Calculated properties

a-InGaZnO₄ model prepared by cooling at 270 K/ps, Ga atom (bonded to 4 O at 1.83 to 1.91 Å), quenched, defect-free, sample ID 2 by r2SCAN (remark: such values missed their lab check; a learned potential made the glass) → ⁷¹Ga QCC (C_Q) 14.0 MHz, EFG asymmetry parameter η 0.67